Simulation summary

Hg3IO2 (#2); HSE; calculated band gap: 0.98 eV
CoCl2 (Pnnm); r2SCAN+rVV10; magnetic moment: 0.00 μ_B/atom
Co8PdPt intermetallic (#83); r²SCAN; largest local moment: 2.04 μB; saturation magnetisation μ_0M_s: 1.57 T; magnitude of the spin polarisation P at the Fermi energy: 71 %; energy of the lowest non-ferromagnetic order relative to the ferromagnetic state: 101.1 meV per magnetic atom
ordered LiI0.75Br0.25 (#121); GGA-PBE; calculated band gap: 4.32 eV
CaCo4As3 (P4/mmm); GGA-PBE; magnetic moment: 0.00 μ_B/atom
potassium platinum sulfide KPt2S3 (#166); r²SCAN; ρ: 6.27 g/cc; ΔE vs. competing phases: -50 meV atom⁻¹; E_coh: 4.32 eV atom⁻¹; vs measured: KPt2S3 (phase not stated): density = 6.44 g/cm³ (288 K)
sodium zinc sulfide Na2ZnS2 (#115); HSE; enthalpy of formation: -1.04 eV atom⁻¹
rhodium niobium oxide RhNbO4 (#109); r²SCAN; mean atomic volume: 11.2 Å^3/atom
samarium gold germanide SmAu2Ge2 (#129); r²SCAN; enthalpy of formation: -0.55 eV atom⁻¹
Bi2O2Se (#139); HSE06+D3; calculated band gap: 1.27 eV
Ca2Pt2Hg intermetallic (#15); r²SCAN; G-modulus: 26 GPa; Young's modulus: 69 GPa
sodium rhodium oxide NaRhO3 (#62); r²SCAN; mean atomic volume: 10.6 Å^3/atom
perovskite GaLuO3; GGA-PBE; mean atomic volume: 11.1 Å^3/atom
ordered Mg0.5Cd0.5Te (#122); r²SCAN; G-modulus: 14 GPa; Young's modulus: 37 GPa
barium hafnium zirconium oxide Ba3Hf2ZrO9 (#164); HSE; magnetic moment: 0.00 μ_B/atom
AsGeSb3Te4 (#156); r2SCAN+D4; magnetic moment: 0.00 μ_B/atom
Cu2SiTe3 (Cc); HSE; calculated E_g (direct): 0.95 eV
FeO8Se2Tl (#150); r2SCAN+U (remark: the magnetic order is undecided); magnetic moment: 0.42 μ_B/atom
B5GdO9 (#1), U: 5, valence: 3; r2SCAN+U, with Gd³⁺ and U = 5 eV; r2SCAN+U energy of the highest occupied 4f state: -5.7 eV; r2SCAN+U energy of the lowest unoccupied 4f state: 6.2 eV
LuIr2Be3 intermetallic (#191); r²SCAN; magnetic moment: 0.09 μ_B/atom
manganese rhodium germanide Mn2RhGe (#123); r²SCAN; enthalpy of formation: -0.36 eV atom⁻¹
potassium iron sulfide KFeS2 (#14); r²SCAN; ρ: 2.60 g/cc; ΔE vs. competing phases: 16 meV atom⁻¹; E_coh: 3.88 eV atom⁻¹; vs measured: KFeS2 (C2/c): density = 2.563 g/cm³
ZrF4 (I4/mmm); PBE0; enthalpy of formation: -3.82 eV atom⁻¹; vs measured: ZrF4 (monoclinic, C2/c): formation enthalpy = -1911.3 kJ/mol, or -3.9619 eV/atom (298 K)
KNO2 (#8); HSE; magnetic moment: 0.00 μ_B/atom